First-principles data

Within r2SCAN + T-matrix and Boltzmann transport, W on C's site in 3C-SiC (F-43m) (charge +2, W relaxed off the site, no free-carrier scattering, 1e20 defects/cm³) (remark: this method missed its lab check on dopants that give free carriers; the defect's scattering is probably a little low; may not be converged in the phonon mesh) is found to have a lattice thermal conductivity at 300 K (free paths limited by boundaries to 20 nm) of 25.6 W/(m K), a lattice thermal conductivity at 300 K (free paths limited by boundaries to 100 nm) of 47.8 W/(m K) and a lattice thermal conductivity at 300 K (free paths limited by boundaries to 1000 nm) of 67.0 W/(m K).

Within r2SCAN + T-matrix and Boltzmann transport, Ga-site Be (Be_Ga) in hexagonal GaN (defects of charge -1, no scattering by free electrons or holes, mean over crystal directions) (remark: this method missed its lab check on dopants that give free carriers; the defect's scattering is probably a little low) is found to have a lattice thermal conductivity at 300 K (1e17 defects/cm³) of 240 W/(m K), a lattice thermal conductivity at 300 K (1e18 defects/cm³) of 238 W/(m K), a lattice thermal conductivity at 300 K (1e19 defects/cm³) of 223 W/(m K), a lattice thermal conductivity at 300 K (1e20 defects/cm³) of 159 W/(m K) and a lattice thermal conductivity at 300 K (1e21 defects/cm³) of 70.8 W/(m K).

Fe on Zn's site in wurtzite ZnO (P63mc) (charge +1, 5 unpaired electrons, no free-carrier scattering, 1e20 defects/cm³, averaged over directions) was studied in HSE06 (partly with r2SCAN force constants) + T-matrix and Boltzmann transport (remark: the same calculation in r2SCAN missed its lab check on dopants that give free carriers; the defect's scattering is probably a little low; leaves out scattering by the defect's spin or reorientation), where its lattice thermal conductivity at 300 K (free paths limited by boundaries to 20 nm) equals 10.4 W/(m K), its lattice thermal conductivity at 300 K (free paths limited by boundaries to 100 nm) equals 20.9 W/(m K) and its lattice thermal conductivity at 300 K (free paths limited by boundaries to 1000 nm) equals 36.2 W/(m K).

A Li substitutional (Li_Ge) in diamond-cubic Ge (net charge -3, off-centre Li in the optimised geometry, akin to an interstitial with an adjacent vacancy, scattering by mobile carriers omitted) was studied in r2SCAN + T-matrix and Boltzmann transport (remark: this method missed its lab check on dopants that give free carriers; rough, as its electronic state depends on the k-points; rough, as an atom is too loosely held to be harmonic; sensitive to a small gap between the defect's levels), where its lattice thermal conductivity at 300 K (1e17 defects/cm³) equals 60.1 W/(m K), its lattice thermal conductivity at 300 K (1e18 defects/cm³) equals 58.1 W/(m K), its lattice thermal conductivity at 300 K (1e19 defects/cm³) equals 46.3 W/(m K) and its lattice thermal conductivity at 300 K (1e20 defects/cm³) equals 21.9 W/(m K).

Al-site Ag (Ag_Al) in sapphire (Al₂O₃) (defect charge -2, Ag in a relaxed off-site position, scattering by free carriers excluded, 1e20 defects per cm³, mean over crystal directions) was studied in r2SCAN + T-matrix and Boltzmann transport (remark: this method missed its lab check on dopants that give free carriers; the defect's scattering is probably a little low; may not be converged in the phonon mesh), where its lattice thermal conductivity at 300 K (free paths limited by boundaries to 20 nm) equals 10.4 W/(m K), its lattice thermal conductivity at 300 K (free paths limited by boundaries to 100 nm) equals 15.6 W/(m K) and its lattice thermal conductivity at 300 K (free paths limited by boundaries to 1000 nm) equals 21.5 W/(m K).

Within HSE06 (partly with r2SCAN force constants) + T-matrix and Boltzmann transport, O-site C (C_O) in MgO (Fm3̄m) (q = +4, C relaxed into a vacancy–C_i-like complex, phonon–electron scattering omitted, n_def = 1 × 10^20 cm^-3) (remark: the same calculation in r2SCAN missed its lab check on dopants that give free carriers; the defect's scattering is probably a little low) is found to have a lattice thermal conductivity at 300 K (with only the defect's force-constant change) of 32.9 W/(m K).

Al-site Mg (Mg_Al) in wurtzite AlN (direction-averaged, q = -1, n_def = 1e20 cm⁻³, carrier-phonon scattering not included) was studied in HSE06 (partly with r2SCAN force constants) + T-matrix and Boltzmann transport (remark: the same calculation in r2SCAN missed its lab check on dopants that give free carriers; the defect's scattering is probably a little low), where its lattice thermal conductivity at 300 K (free paths limited by boundaries to 20 nm) equals 33.8 W/(m K), its lattice thermal conductivity at 300 K (free paths limited by boundaries to 100 nm) equals 85.7 W/(m K) and its lattice thermal conductivity at 300 K (free paths limited by boundaries to 1000 nm) equals 176 W/(m K).

Within HSE06 (partly with r2SCAN force constants) + T-matrix and Boltzmann transport, P on O's site in wurtzite BeO (P63mc) (neutral, 1 unpaired electron, 1e20 defects/cm³, averaged over directions) (remark: the same calculation in r2SCAN missed its lab check; leaves out scattering by the defect's spin or reorientation; the change in the bonds probably reaches beyond the atoms calculated; from a small supercell, whose images affect the defect strongly) is found to have a lattice thermal conductivity at 300 K (free paths limited by boundaries to 20 nm) of 40.4 W/(m K), a lattice thermal conductivity at 300 K (free paths limited by boundaries to 100 nm) of 78.7 W/(m K) and a lattice thermal conductivity at 300 K (free paths limited by boundaries to 1000 nm) of 117 W/(m K).

B-site Sn (Sn_B) in cubic BN (defect charge +1, carrier-phonon scattering not included) was studied in r2SCAN + T-matrix and Boltzmann transport (remark: this method missed its lab check on dopants that give free carriers; the defect's scattering is probably a little low), where its lattice thermal conductivity at 300 K (1e17 defects/cm³) equals 808 W/(m K), its lattice thermal conductivity at 300 K (1e18 defects/cm³) equals 773 W/(m K), its lattice thermal conductivity at 300 K (1e19 defects/cm³) equals 630 W/(m K), its lattice thermal conductivity at 300 K (1e20 defects/cm³) equals 300 W/(m K) and its lattice thermal conductivity at 300 K (1e21 defects/cm³) equals 76.9 W/(m K).

Ga-site As (As_Ga) in corundum-type Ga₂O₃ (direction-averaged, q = +2, n_def = 1e20 cm⁻³, carrier-phonon scattering not included) was studied in r2SCAN + T-matrix and Boltzmann transport (remark: this method missed its lab check on dopants that give free carriers; the defect's scattering is probably a little low), where its lattice thermal conductivity at 300 K (free paths limited by boundaries to 20 nm) equals 5.63 W/(m K), its lattice thermal conductivity at 300 K (free paths limited by boundaries to 100 nm) equals 8.68 W/(m K) and its lattice thermal conductivity at 300 K (free paths limited by boundaries to 1000 nm) equals 12.9 W/(m K).

A Mg interstitial defect (Mgᵢ) in zinc-blende GeSi (F4̄3m) (ordered host, 1×10²⁰ defects per cm³ in charge state +2, excluding free-carrier scattering) was studied in HSE06 (partly with r2SCAN force constants) + T-matrix and Boltzmann transport (remark: the same calculation in r2SCAN missed its lab check on dopants that give free carriers; the real, disordered material conducts heat much less well), where its lattice thermal conductivity at 300 K (free paths limited by boundaries to 20 nm) equals 8.52 W/(m K), its lattice thermal conductivity at 300 K (free paths limited by boundaries to 100 nm) equals 19.9 W/(m K) and its lattice thermal conductivity at 300 K (free paths limited by boundaries to 1000 nm) equals 45.9 W/(m K).

Within r2SCAN + T-matrix and Boltzmann transport, substitutional Mn in carbon (Fd-3m) (q = +1, S = 2/2, without phonon–carrier scattering, n_def = 1×10²⁰ cm⁻³) (remark: this method missed its lab check on dopants that give free carriers; leaves out scattering by the defect's spin or reorientation) is found to have a lattice thermal conductivity at 300 K (with only the defect's mass change) of 680 W/(m K) and a lattice thermal conductivity at 300 K (with only the defect's force-constant change) of 769 W/(m K).

Al-site Cu (Cu_Al) in cubic AlSb (defect charge -2, carrier-phonon scattering not included) was studied in r2SCAN + T-matrix and Boltzmann transport (remark: this method missed its lab check on dopants that give free carriers; the defect's scattering is probably a little low), where its lattice thermal conductivity at 300 K (1e17 defects/cm³) equals 62.7 W/(m K), its lattice thermal conductivity at 300 K (1e18 defects/cm³) equals 62.0 W/(m K), its lattice thermal conductivity at 300 K (1e19 defects/cm³) equals 56.3 W/(m K), its lattice thermal conductivity at 300 K (1e20 defects/cm³) equals 35.8 W/(m K) and its lattice thermal conductivity at 300 K (1e21 defects/cm³) equals 15.6 W/(m K).

Within PBEsol (partly with r2SCAN force constants) + T-matrix and Boltzmann transport, Si-site Zr (Zr_Si) in beta-Si₃N₄ (direction-averaged, at a neutral defect density of 1e20 cm^-3) (remark: the same calculation in r2SCAN missed its lab check; may not be converged in the phonon mesh; this method makes the pure crystal's conductivity far too high) is found to have a lattice thermal conductivity at 300 K (free paths limited by boundaries to 20 nm) of 15.7 W/(m K), a lattice thermal conductivity at 300 K (free paths limited by boundaries to 100 nm) of 26.6 W/(m K) and a lattice thermal conductivity at 300 K (free paths limited by boundaries to 1000 nm) of 39.1 W/(m K).

Within HSE06 (partly with r2SCAN force constants) + T-matrix and Boltzmann transport, C on In's site in zinc-blende InAs (F-43m) (charge +1, no free-carrier scattering) (remark: the same calculation in r2SCAN missed its lab check on dopants that give free carriers; the defect's scattering is probably a little low; from a small supercell, whose images affect the defect strongly) is found to have a lattice thermal conductivity at 300 K (1e17 defects/cm³) of 27.2 W/(m K), a lattice thermal conductivity at 300 K (1e18 defects/cm³) of 27.0 W/(m K), a lattice thermal conductivity at 300 K (1e19 defects/cm³) of 24.9 W/(m K), a lattice thermal conductivity at 300 K (1e20 defects/cm³) of 16.6 W/(m K) and a lattice thermal conductivity at 300 K (1e21 defects/cm³) of 7.30 W/(m K).

O-site N (N_O) in ZnInGaO₄ (R3m) (ordered model, neutral defect with 1 unpaired electron, O site with 3 Ga and 1 Zn nearest neighbors, isotropic average) was studied in HSE06 (partly with r2SCAN force constants) + T-matrix and Boltzmann transport (remark: the same calculation in r2SCAN missed its lab check; leaves out scattering by the defect's spin or reorientation; the real, disordered material conducts heat much less well), where its lattice thermal conductivity at 300 K (1e17 defects/cm³) equals 25.4 W/(m K), its lattice thermal conductivity at 300 K (1e18 defects/cm³) equals 25.4 W/(m K), its lattice thermal conductivity at 300 K (1e19 defects/cm³) equals 25.4 W/(m K), its lattice thermal conductivity at 300 K (1e20 defects/cm³) equals 25.0 W/(m K) and its lattice thermal conductivity at 300 K (1e21 defects/cm³) equals 22.4 W/(m K).

Within PBEsol (partly with r2SCAN force constants) + T-matrix and Boltzmann transport, a Zn substitutional (Zn_Si) in c-Si (q = -2, defect density 1×10²⁰ cm⁻³, without phonon-carrier scattering) (remark: the same calculation in r2SCAN missed its lab check on dopants that give free carriers) is found to have a lattice thermal conductivity at 300 K (free paths limited by boundaries to 20 nm) of 11.6 W/(m K), a lattice thermal conductivity at 300 K (free paths limited by boundaries to 100 nm) of 21.7 W/(m K) and a lattice thermal conductivity at 300 K (free paths limited by boundaries to 1000 nm) of 36.3 W/(m K).

Within HSE06 (partly with r2SCAN force constants) + T-matrix and Boltzmann transport, Al on Ga's site in zinc-blende GaP (F-43m) (neutral, 1e20 defects/cm³) (remark: the same calculation in r2SCAN missed its lab check) is found to have a lattice thermal conductivity at 300 K (free paths limited by boundaries to 20 nm) of 7.48 W/(m K), a lattice thermal conductivity at 300 K (free paths limited by boundaries to 100 nm) of 19.0 W/(m K) and a lattice thermal conductivity at 300 K (free paths limited by boundaries to 1000 nm) of 47.1 W/(m K).

Within r2SCAN + T-matrix and Boltzmann transport, a Cr interstitial defect (Crᵢ) in cubic BAs (F4̄3m) (charge state q = 0) (remark: this method missed its lab check) is found to have a lattice thermal conductivity at 300 K (1e17 defects/cm³) of 1390 W/(m K), a lattice thermal conductivity at 300 K (1e18 defects/cm³) of 1040 W/(m K), a lattice thermal conductivity at 300 K (1e19 defects/cm³) of 378 W/(m K), a lattice thermal conductivity at 300 K (1e20 defects/cm³) of 117 W/(m K) and a lattice thermal conductivity at 300 K (1e21 defects/cm³) of 48.7 W/(m K).

Within r2SCAN + T-matrix and Boltzmann transport, B-site As (As_B) in zinc-blende BP (F4̄3m) (charge state q = 0) (remark: this method missed its lab check; rough, as its electronic state depends on the k-points) is found to have a lattice thermal conductivity at 300 K (1e17 defects/cm³) of 466 W/(m K), a lattice thermal conductivity at 300 K (1e18 defects/cm³) of 430 W/(m K), a lattice thermal conductivity at 300 K (1e19 defects/cm³) of 314 W/(m K) and a lattice thermal conductivity at 300 K (1e20 defects/cm³) of 134 W/(m K).

A N interstitial defect (Nᵢ) in zinc-blende GaAs (F4̄3m) (defect charge -1, carrier-phonon scattering not included) was studied in HSE06 (partly with r2SCAN force constants) + T-matrix and Boltzmann transport (remark: the same calculation in r2SCAN missed its lab check on dopants that give free carriers; the defect's scattering is probably a little low; from a small supercell, whose images affect the defect strongly; rough, as an atom is too loosely held to be harmonic), where its lattice thermal conductivity at 300 K (1e17 defects/cm³) equals 46.0 W/(m K), its lattice thermal conductivity at 300 K (1e18 defects/cm³) equals 44.5 W/(m K), its lattice thermal conductivity at 300 K (1e19 defects/cm³) equals 36.7 W/(m K), its lattice thermal conductivity at 300 K (1e20 defects/cm³) equals 20.2 W/(m K) and its lattice thermal conductivity at 300 K (1e21 defects/cm³) equals 6.96 W/(m K).